Calculated properties

Crystal	Space group	Case	Theory	Result	observed
LaTe3	Cmcm	-	r²SCAN+rVV10	largest minus smallest principal plasma frequency 6.55 eV	-
B1 ScP	-	-	hybrid DFT (HSE06)	calculated VBM–CBM gap 0.00 eV	band gap 1.1 eV
KBaCu2Sb2	Pnnm	-	the Boltzmann equation for a metal (r²SCAN, scaled by Ziman's formula, with PBEsol's spin-orbit correction)	phonon-limited resistivity at 77 K from the Ziman formula (r2SCAN, including any spin-orbit correction) 3.86 micro-ohm cm	-
Mg4CuAg3Sb4	I-4c2, No. 120	-	hybrid DFT (HSE06)	calculated VBM–CBM gap 0.32 eV	-
B8AsP(11-20)	R3m, No. 160	-	r²SCAN+rVV10	ionisation energy 5.40 eV	-
Cu2NiTiO4	P2/m	-	r²SCAN+U	volume per atom 11.2 Å³/atom	-
Be2TeSe(103)	I-42d, No. 122	-	DFT (r2SCAN)	surface formation energy 0.65 J/m2	-
Ta3NbC4	Cmmm, No. 65	-	DFT (r2SCAN)	calculated VBM–CBM gap 0.00 eV	-
MgAl2SiO6	R3, No. 146	temperature: 300, grain: 20	DFT (r2SCAN)	lattice thermal conductivity along [001] at 300 K obtained by solving the BTE with r2SCAN force constants 22.94 W/(m K)	-
NaSmW2O8	I-4	-	DFT (r2SCAN)	ω_max(Γ) without LO-TO splitting 929 cm-1; phonon frequency ω of the strongest Raman-active mode with 120 < ω < 400 cm⁻¹ 335 cm-1; absolute Raman efficiency of the dominant line in the 120–400 cm⁻¹ window 141.5 10⁻⁹ per cm and steradian; integrated intensity of the strongest Raman peak between 120 and 400 cm⁻¹ relative to the whole spectrum 14 %; total Raman scattering efficiency in the 120–400 cm⁻¹ range (excluding LO modes) 351.7 10⁻⁹ per cm and steradian	-
GeSiO4	Cmmm, No. 65	temperature: 300	hybrid DFT (HSE06)	c-axis lattice thermal conductivity at 300 K from the Boltzmann transport equation with HSE06 70.44 W/(m K)	-
CuHgZnGaTe4	I-4, No. 82	-	DFT (r2SCAN)	enthalpy of formation -0.35 eV atom⁻¹	-